DFT (r2SCAN) predicts that the (010) surface of Lu2S2Te (space group Immm) (5.2 Å film) has a surface energy of 0.41 J/m².
DFT (r2SCAN) predicts that the (100) facet of arsenopyrite-type FeAsTe (slab thickness = 11.2 Å) has an ionization potential of 4.98 eV.
evGW0@r2SCAN predicts that Pb6S2Te3Se (space group C2) has a calculated energy band gap of 0.78 eV.
hybrid DFT (HSE06) gives the (001) facet of CaBi2O4 (space group C2/m) (slab thickness = 18.3 Å) an electron affinity of 3.15 eV.
r2SCAN+D3(BJ)-ATM predicts that a neutral Br vacancy defect (site 6 of 6) in CsAg3Br6 (space group P1) (30-atom supercell, referenced to the pure elements) has a formation energy E_f of 0.60 eV.
GAM gives the (110) facet of Pb4SnTe5 (space group I4/mmm) (slab thickness = 9.6 Å) an ionization potential of 4.23 eV.
HSE06+D3 predicts that Te4O4SeS3 (space group Cm) has a mean Se–neighbor distance (2 nearest neighbors) of 2.604 Å and a mean S–neighbor distance (2 nearest neighbors) of 2.485 Å.
GW (G0W0 from r2SCAN) gives neutral interstitial Te in ordered Cd0.25Hg0.5Zn0.25Te (space group P-4m2) (32 atoms/cell) (remark: doubtful: the step to a band edge, which was taken from another method's bands, may not hold here) a calculated largest Eg near the Fermi energy of 0.654 eV and a calculated highest occupied to lowest unoccupied eigenvalue gap of 0.654 eV.
hybrid DFT (HSE06) gives substitutional La on the Y site in YTaN2 (space group P63/mmc) (1 in every 8 substituted) (remark: doubtful: it includes the strain energy of another functional's geometry) a substitution energy E_sub of 1.72 eV.
PET-OMat-S (machine-learned potential) gives substitutional P on the C site in V3SiC (space group Cmcm) (1 in every 6 substituted) a substitution energy E_sub of 1.52 eV.
DFT (r2SCAN) predicts that the (100) facet of WCoPt2 (space group I4/mmm) (slab thickness = 7.5 Å) has a net magnetic moment μ of 0.38 Bohr magnetons per atom.
DFT (r2SCAN) gives Pd3Au2Al (space group Cmmm) a cell volume per atom of 15.6 Å³/atom.
LAK predicts that MgZn2Cd3S2Se4 (space group Cm) has a calculated energy band gap of 2.01 eV.
DFT (PBEsol) predicts that Hf2ZrCrN4 (space group Pmmm) has a formation energy of -1.52 eV per atom.
rVV10 gives substitutional Br on the Se site (site 6 of 9) in Ti2Sn3SSe9 (space group P1) (1 in every 18 substituted) a substitution energy E_sub of -1.25 eV.
hybrid DFT (HSE06) gives the (010) facet of NaLiTe (space group Pnma) (slab thickness = 9.1 Å) a calculated energy band gap of 2.85 eV.
DFT (PBEsol) gives the (100) facet of LaZnRhGe2 (space group I-4m2) (slab thickness = 8.3 Å) a density of states within about 0.2 eV of the Fermi energy of 0.596 states/eV per atom.
DFT (r2SCAN) predicts that ordered Sr0.5Ca1.5AuO2Cl (space group Pm) has a cell volume per atom of 19.7 Å³/atom.
HSE12s predicts that substitutional Au on the Nb site in layered lithium niobite (1 in every 8 substituted) (remark: doubtful) has a calculated largest Eg near the Fermi energy of 0.582 eV.
DFT (PBEsol) gives a neutral Na vacancy defect (site 1 of 4) in Na4FeO3 (space group Cc) (32-atom supercell, referenced to the pure elements) a formation energy E_f of 1.23 eV.
r2SCAN+rVV10 predicts that substitutional Cu on the Ta site in tantalum disilicide (space group P3212) (1 in every 9 substituted) has a density of states within about 0.4 eV of the Fermi energy of 0.270 states/eV per atom.
DFT (PBEsol) predicts that the (110) facet of Ti3RuPd4 (space group P4/mmm) (slab thickness = 4.5 Å) has a surface energy of 1.88 J/m².
GAM gives Fe4Ni3Pt3Cu2 (space group I4/mmm) (remark: doubtful: it includes the strain energy of another functional's geometry) a formation energy of -0.10 eV per atom.
PET-OMat-S (machine-learned potential) predicts that Fe2Co2PtNi (space group P-3m1) has a bulk modulus of 186 GPa.
DFT (r2SCAN) gives a neutral Ar interstitial in Ag12Zn3Sn (space group P4/mmm) (32-atom cell) a density of states within about 0.4 eV of the Fermi energy of 0.268 states/eV per atom.
DFT (PBEsol) gives LaCeInGe2 (space group Cmmm) a formation energy of -0.71 eV per atom.
MACE-MPA-0 (machine-learned potential) predicts that substitutional Ag on the Cu site in Zr3NiCu2Al3 (space group P31m) (1 in every 6 substituted) has a substitution energy E_sub of 0.70 eV.
r2SCAN+rVV10 gives a neutral Pt vacancy defect (site 1 of 4) in ordered PtS0.25Se1.25Te0.5 (space group P1) (24 atoms/cell) an average outward displacement of the defect's nearest neighbors of -0.112 Å and a maximum change in position of a host atom of 0.676 Å.
r2SCAN-L predicts that Ir substituting for V in MgVO3 (space group Cmcm) (1 in 6) has a cell spin magnetic moment of 4 μB and a largest atomic spin magnetic moment of 0.983 μB.
r2SCAN+D3(BJ)-ATM+SOC gives the (11-20) facet of LiBa2AgP2 (space group P-6m2) (slab thickness = 6.7 Å) (remark: doubtful: it includes the strain energy of another functional's geometry) a surface energy of 0.93 J/m².
hybrid DFT (HSE06) gives substitutional Zn on the Li site in KLi2As (space group Pmmn) (1 in every 32 substituted) a calculated largest Eg near the Fermi energy of 1.142 eV and a calculated highest occupied to lowest unoccupied eigenvalue gap of 0.000 eV.
DFT (PBEsol) gives substitutional Y on the Ca site in C4A3 (space group I-43m) (1 in every 8 substituted) a substitution energy E_sub of 0.73 eV.